Calculations on the Se_{Sb} defect in tetragonal ordered AlSb0.5As0.5 in P-4m2 (chemically ordered alloy) with HSE06 + a hydrogenic model with r2SCAN's band mass (remark: spin-orbit coupling matters here, and is left out; this method missed its lab check) yield a charge-state transition level (+/0) referenced to the VBM of 1.32 eV and a charge-state transition level (+/0) under the CBM of 0.02 eV.

With r2SCAN-D4//ωB97X-D3(BJ), we obtain for the homogeneous gas reaction GeH4 + Br → GeH3 + HBr (abstraction by Br) a ΔHr(T = 298 K) of -18.4 kJ mol⁻¹.

With r2SCAN+rVV10//rev-vdW-DF2, we obtain for the reaction CH2C(O)CCHCHC* + O* → CHC(O)CCHCHC* + OH* on Pt(111) (remark: not checked against measurements) a reaction energy relative to isolated adsorbed species, without coadsorbate interactions of 0.09 eV.

Calculations on Ta diffusing by the vacancy mechanism in orthorhombic Si1 Ti1 in Pnma (on the Ti site, paired with a V_Ti, axes b < c < a) with RPBE on r2SCAN geometries (remark: not checked against measurements; activation energies built on it missed their lab check) yield an energy barrier for migration parallel to [010] of 3.79 eV, an upper-bound activation energy for migration in three dimensions of 4.19 eV and a highest transition-state energy among the impurity hops, referenced to the ground-state impurity–vacancy complex of 3.79 eV.

With r2SCAN with a full core hole, we obtain for an O atom (neighbours Zn at 1.98 Å (which has 4 O), Zn at 2.02 Å (4 O), Zn at 2.10 Å (3 O), Zn at 2.16 Å (4 O), Zn at 2.30 Å (4 O); 2.86 Å from the defect) at an O vacancy (charge 0; the missing O was bonded to 4 Zn; nearest metals Zn at 1.5 Å, Zn at 1.5 Å, Zn at 1.9 Å, Zn at 2.4 Å and Zn at 3.4 Å) in amorphous ternary oxide containing gallium and zinc in a mole ratio of 1 to 5 (broadening of 1 eV, energy axis shifted so the ZnO peak matches experiment) (remark: not checked against measurements; a learned potential made the glass) an O K-edge σ_abs at peak 1 of 2 of 0.87 Mb and a σ_peak (O K-edge, 2nd of 2 peaks) of 0.94 Mb.

With r2SCAN, we obtain for interstitial Mg (Mg_{i}) diffusion in hexagonal B2 Nb1 in P6/mmm a Mg magnetic moment in the lowest-energy configuration of 0 μ_B, a defect relaxation volume in the ground state of 22.4 Å³, a d_min(Mg-B) in the lowest-energy configuration of 2.05 angstrom and a d_min(Mg-Nb) in the lowest-energy configuration of 2.60 angstrom.

Calculations on a near-interface Si dangling bond backed by three Si, HfO2 on Si(001) (0.7 Å into the Si from interface 2, the lower (001) face of Si against HfO2, total charge 0, reaction: Si-Cl + H2O → Si-OH + HCl) with RPBE (remark: one path at one site in one model; an end point may not be fully relaxed; the path dips below its end; not checked against measurements) yield an EFS − EIS of -0.29 eV.

With PBEsol on r2SCAN geometries, we obtain for Au migration by the vacancy mechanism in RuSi in Pm-3m (on Ru's site, paired with a vacancy of Ru) (remark: the same calculation in r2SCAN missed its lab check; may not be converged with the cell's size; an upper bound) an extrinsic diffusion activation energy (fixed vacancy concentration) of 3.39 eV.

With DD-PBE0 on HSE06 geometries, we obtain for a nearest-neighbor Ta_{Hf}–C_{O} pair in monoclinic HfO2 (charge 0, spin 1/2, on the O site with 4 Hf at a mean 2.20 Å, about C1 symmetry, nucleus: O with 3 Hf at 2.04 to 2.15 Å, 2.9 Å from the atom with the most spin) (remark: this charge is never the stable one) a ¹⁷O isotropic hyperfine coupling constant of -8.44 MHz, a ¹⁷O dipolar hyperfine coupling T (A∥ = a_iso + 2T) of -4.21 MHz, a ¹⁷O quadrupole coupling constant of -0.66 MHz and a net unpaired spin inside the atomic Voronoi polyhedron of 0.028 electrons.

With PBEsol on HSE06 geometries, we obtain for Sn on Ge's site next to a vacancy of Si in zinc-blende SiGe in F-43m (an ordered alloy, charge +1, spin 1/2, about Cs symmetry, nucleus: Ge with 3 Si at 2.40 to 2.43 Å, with the most spin) (remark: sensitive to the k-mesh; the isotropic part lacks core polarization) an a_iso(⁷³Ge) of -85.7 MHz and a b(⁷³Ge) (hyperfine tensor with A∥ = a + 2b) of -9.23 MHz.

With RPBE + harmonic transition-state theory on rescaled r2SCAN geometries and vibrations, we obtain for interstitial S (S_{i}) diffusion in orthorhombic C1 Mo2 in Pbcn (in its stable configuration S displaces C and occupies its site, along [001], where diffusion is fastest) (remark: not checked against measurements; the lowest interstitial has a host atom off its site, which may take a high barrier to reach; in the undisturbed crystal it would dissolve less, bind to vacancies more strongly and perhaps move faster; one saddle of the network is mostly a move of host atoms, with an assumed prefactor; most of the impurity would be trapped at vacancies, so a measured diffusivity would be lower; reaching this path from the most stable site may cost more) a base-10 logarithm of the diffusivity D (m²/s) at 100 °C of -23.1, a base-10 logarithm of the diffusivity D (m²/s) at 400 °C of -15.9, a base-10 logarithm of the diffusivity D (m²/s) at 800 °C of -12.5, a diffusion Ea (local Arrhenius slope, 400 °C) of 1.20 eV and a common logarithm of the diffusion frequency factor D₀ in m²/s at 400 °C of -6.9.

Calculations on an O atom (bonded to 1 In and 3 Zn at 1.93 to 2.15 Å) in amorphous ternary oxide containing indium and zinc in a mole ratio of 1 to 1 (melt-quench model no. 7, without defects) with LAK on r2SCAN geometries (remark: such values missed their lab check; a learned potential made the glass) yield a ¹⁷O NMR quadrupolar coupling parameter C_Q of -1.94 MHz.

With rev-vdW-DF2, we obtain for NH3 adsorbed on Ir(111) precovered with 1.9 CH2CHCH2 per nm² (1.03 nm² cell) a q_Bader(ads) of 0.19 e, a work-function difference between the surface with and without the adsorbate of -0.64 eV and a highest harmonic wavenumber of the adsorbate of 3430 cm^-1.

With r2SCAN, we obtain for an In atom (bonded to 6 O; 3.70 Å from the defect) at interstitial H (charge -1; as a hydroxyl; nearest metals Ga at 2.5 Å, Ga at 2.6 Å, In at 2.7 Å, In at 3.2 Å and Ga at 3.2 Å) in amorphous ternary oxide containing indium and gallium in a mole ratio of 1 to 2 (remark: not checked against measurements; a learned potential made the glass; metals trap two of the electrons, and in HSE06 such forms are almost never as stable as charge +1; without the cell's charged background, about 0.2 eV higher per unit of positive charge; with the core hole its sign may differ) an In 1s binding energy shift without final-state effects, relative to the In average in the defect-free film of -0.33 eV and a change in the atom's initial-state In 1s binding energy on introducing the defect of -0.06 eV.

Calculations on an O atom (bonded to 2 In and 2 Ga; 2.61 Å from the defect) at an O vacancy (charge 0; the missing O was bonded to 2 In, 1 Ga and 1 Zn; nearest metals In at 1.7 Å, Ga at 1.8 Å, Zn at 2.2 Å, In at 2.4 Å and In at 3.4 Å) in amorphous multicomponent oxide with In, Ga and Zn cations in a mole ratio of 3:2:1 with r2SCAN (remark: such values missed their lab check; a learned potential made the glass) yield a ¹⁷O NMR quadrupolar coupling parameter C_Q of -2.04 MHz and a quadrupole asymmetry parameter η of 0.63.

With HSE06 on r2SCAN geometries, we obtain for an H atom (neighbours In at 1.81 Å (which has 5 O), In at 2.02 Å (5 O); nearest O at 2.37 and 2.48 Å) at interstitial H (charge -1; as H on metal; nearest metals In at 1.8 Å, In at 2.0 Å, In at 2.9 Å, In at 3.1 Å and In at 3.1 Å) in glassy In2O3 (remark: such values missed their lab check, which had only other elements; a learned potential made the glass; usually not the lowest form at this charge; includes a lasting rearrangement of the glass) a ²H NMR quadrupolar coupling parameter C_Q of 0.042 MHz and a quadrupole asymmetry parameter η of 0.55.

Calculations on the reaction 5 Mo(CO)6(g) + 3 SiH3CH3(g) → Mo5Si3(s) + 30 CO(g) + 3 H2(g) + 3 CH4(g) with rev-vdW-DF2 (remark: this method missed its lab check, putting depositions too far uphill) yield an electronic energy of reaction of 21.00 eV, a ΔG_rxn (200 °C, each gas at 1 bar) of 0.97 eV, a ΔG_rxn (300 °C, each gas at 1 bar) of -2.87 eV and a ΔG_rxn (400 °C, each gas at 1 bar) of -6.66 eV.

Calculations on the P63mc phase of AlN incorporating 1.3×10²¹ Si atoms per cm³ in place of 2.78% of its Al atoms (periodic neutral doping, host r2SCAN lattice, single mirror plane at the site, without spin-orbit coupling) with HSE06 on r2SCAN geometries (remark: not checked against measurements; another form is close in energy, and other methods may prefer it) yield a Si contribution to the conduction band minimum of 3.4 % and an Ec(minority spin) − Ec(majority spin) of -0.107 eV.

Calculations on an O atom (bonded to 2 In and 1 Zn at 1.97 to 2.15 Å) in amorphous multicomponent oxide with In, Ga and Zn cations in a mole ratio of 2:1:3 (melt-quench model no. 4, without defects) with r2SCAN with semicore states (remark: such values missed their lab check; a learned potential made the glass) yield a ¹⁷O NMR quadrupolar coupling parameter C_Q of 3.01 MHz.

With RPBE on r2SCAN geometries, we obtain for Fe migration by the vacancy mechanism in Ti2N in P42/mnm (on Ti's site, paired with a vacancy of Ti) (remark: not checked against measurements) a solute–vacancy binding energy (positive = attractive) of 0.40 eV.

Calculations on substitutional indium (In_Hf) near the interface in an amorphous HfO2-on-InGaZn4O7 stack, both layers amorphous (1.1 Å from interface 2 in a-HfO2, coordinated by 6 O) with HSE06 (remark: one site in one model; shallow levels aren't counted) yield a most stable defect charge state with the Fermi energy at the amorphous InGaZn4O7 valence-band edge of 1 e and a stable charge q with the Fermi energy at the amorphous InGaZn4O7 conduction-band edge of -1 e.

With r2SCAN on r2SCAN+rVV10 geometries, we obtain for a C atom (bonded to 2 H, N and C) of intact adsorbed (3-aminopropyl)triethoxysilane on dried a-SiO2 with strained, exposed Si atoms and 1.4 free OH groups per nm² (adsorption density 0.69 nm⁻²) (remark: one small patch, and a learned potential made the glass; the surface is metastable, as it has a lower form) a ground-state Bader charge of C of 0.29 e, a Bader atomic charge q(C) in the core-hole final state, hole charge counted of -0.75 e and a number of electrons gained by the adsorbate on core-hole formation from Bader analysis, which overestimates the charge transfer of 0.11.

Calculations on the Fe_{i} defect in yttrium aluminum garnet (Y3Al5O12) with r2SCAN yield a nearest-neighbour Fe–O distance, charge state +3 of 1.78 angstrom, a nearest-neighbour Fe–O distance, charge state +2 of 1.82 angstrom, a nearest-neighbour Fe–O distance, charge state +1 of 1.84 angstrom, a nearest-neighbour Fe–O distance, charge state 0 of 1.98 angstrom and a nearest-neighbour Fe–O distance, charge state -1 of 1.85 angstrom.

Calculations on dissolved Bi in MoP in P-6m2 (rich limits set by the pure elements or spontaneous vacancies, ignoring other compounds) with r2SCAN (remark: this method missed its lab check; this route is in doubt) yield an equilibrium activation energy Q for diffusion via Mo vacancies in the Mo-rich limit, measured from its lowest-energy site of 8.64 eV and an equilibrium activation energy Q for diffusion via Mo vacancies in the P-rich limit, measured from its lowest-energy site of 4.40 eV.

Calculations on the reaction Rh(EtCp)(chd)* + H* → Rh(chd)* + EtCpH* on Rh(100) (EtCpH: 1-ethylcyclopentadiene, chd: 1,3-cyclohexadiene) with rev-vdW-DF2 (remark: this method missed its lab check; the path may rise further; only an estimate, as no saddle converged) yield a barrier height from the separately adsorbed reactants of 0.23 eV.

With HSE06-D3(BJ)//r2SCAN+rVV10, we obtain for the reaction AlCl3(g) → AlCl2* + Cl* (dissociative adsorption; AlCl2 goes to the C atom and Cl to the Si atom) at two bonded surface atoms (bare Si and bare C) on 4H-SiC(11-20) with all other surface sites terminated by H (1.07 nm² supercell) (remark: r2SCAN+rVV10 missed its lab check on barriers; a higher saddle may lie on the way; the saddle covers only a later part of the step; the saddle covers only part of the step) an activation barrier for the reverse reaction of 0.07 eV.

With r2SCAN, we obtain for Ge on La's site next to Si on La's site in hexagonal La2O3 in P-3m1 (charge 0, C1 but nearly Cs symmetry, local vibrational mode: the 2nd highest of 4 found about its light atoms) (remark: its lab check passed, but had no case like this) a harmonic vibrational frequency shift on substituting ³⁰Si for the defect's ²⁸Si of -12.7 cm^-1.

With PBEsol ΔSCF on HSE06 geometries, we obtain for an added Al atom (bonded to 6 O at 1.84 to 2.23 Å; 6.5 Å into the amorphous In3GaZn2O8 from the interface) at Al on In's site with added H (charge +1; 6.9 Å into the amorphous In3GaZn2O8 from the interface) in a stack of amorphous Al2O3 on an amorphous In3GaZn2O8 substrate (remark: atoms' shifts narrowly missed their lab check; one small model of the interface; includes this model's interface dipole) an Al 2p core level to amorphous In3GaZn2O8 VBM energy separation (calibrated to one measured peak) of 72.99 eV.

With LAK on r2SCAN geometries, we obtain for a Zn atom (bonded to 4 O at 1.92 to 1.99 Å) in amorphous In-Ga-Zn oxide (In:Ga:Zn = 1:3:6) (defect-free, quenched sample 7) (remark: such values missed their lab check; a learned potential made the glass) a ⁶⁷Zn NMR quadrupolar coupling parameter C_Q of 16.2 MHz.

With PBE0-D3(BJ) on r2SCAN+rVV10 geometries, we obtain for the reaction Si-C + H2S → Si-SH + H-C of one molecule with one Si-C bond in a-SiC:H (42 at.% H, Si40C44H60) (a 1.89-Å bond chosen so that the product is low in energy, with 4 C on the attacked Si and 1 H plus 3 Si on the leaving C at 84°, 113° and 116° to the bond) (remark: the same calculation in r2SCAN+rVV10 missed its lab check on reaction energies; the glass is a bond-switching model) an E(product) − E(empty glass) − E(free molecule) of -1.21 eV.

Calculations on a C atom (bonded to N and 3 C; C-N 1.50 Å, C-C 1.52 to 1.53 Å) of intact adsorbed Mo(NtBu)2(NMe2)2 on bare Ru(0001) (coverage 0.63 per nm²) with RPBE ΔSCF on r2SCAN+rVV10 geometries (remark: its lab check passed, but had no case like this; partly dissociated, with a bond stretched by over 18%) yield a C 1s core-level binding energy relative to EF (calibrated against one experimental peak) of 285.62 eV.

Calculations on In and Gd co-doped wurtzite AlN (16.7% and 16.7% of cation sites, respectively) (zero stress, one Al32In8Gd8N48 special quasirandom structure (SQS)) with r2SCAN+rVV10 yield a mean bond distance of Gd to its bonded neighbours of 2.246 angstrom.